First-principles data

MnO₇P₂Sr [P2₁/c] | r2SCAN+U | maximum phonon frequency 1194 1/cm | highest Γ-point LO phonon wavenumber 1194 1/cm | average phonon frequency 470 1/cm | θD (from mean phonon frequency) 901 K | widest gap in the phonon density of states 173 1/cm | zero-point energy 87.4 meV atom⁻¹